First-principles data

r²SCAN run on Sc2BaSi3O10 (P21/m, no. 11) finished: rms displacement along one axis at 0 K (Ba) = 0.037 Å, rms displacement along one axis at 0 K (Sc) = 0.041 Å, rms displacement along one axis at 0 K (Si) = 0.040 Å, rms displacement along one axis at 0 K (O) = 0.057 Å
r²SCAN run on thenardite-type cadmium orthosilicate finished: rms displacement along one axis at 0 K (Cd) = 0.038 Å, rms displacement along one axis at 0 K (Si) = 0.041 Å, rms displacement along one axis at 0 K (O) = 0.058 Å
r²SCAN run on La4SiO8 (Pnma, no. 62) finished: rms displacement along one axis at 0 K (La) = 0.033 Å, rms displacement along one axis at 0 K (Si) = 0.043 Å, rms displacement along one axis at 0 K (O) = 0.060 Å
r²SCAN run on alpha-argentic fluoride (Pbca, no. 61) finished: rms displacement along one axis at 0 K (Ag) = 0.041 Å, rms displacement along one axis at 0 K (F) = 0.070 Å
r²SCAN run on CaSiN2 (Pbca) finished: rms displacement along one axis at 0 K (Ca) = 0.051 Å, rms displacement along one axis at 0 K (Si) = 0.039 Å, rms displacement along one axis at 0 K (N) = 0.055 Å
r²SCAN run on SrCu6P2 (P4/mmm) finished: rms displacement along one axis at 0 K (Sr) = 0.045 Å, rms displacement along one axis at 0 K (Cu) = 0.049 Å, rms displacement along one axis at 0 K (P) = 0.052 Å
r2SCAN+rVV10 run on spinel Cr2CuTe4 finished: rms displacement along one axis at 0 K (Cu) = 0.047 Å, rms displacement along one axis at 0 K (Cr) = 0.044 Å, rms displacement along one axis at 0 K (Te) = 0.037 Å
r²SCAN run on Tb2OSeF2 (P63/m, no. 176) finished: rms displacement along one axis at 0 K (Tb) = 0.031 Å, rms displacement along one axis at 0 K (O) = 0.052 Å, rms displacement along one axis at 0 K (Se) = 0.040 Å, rms displacement along one axis at 0 K (F) = 0.058 Å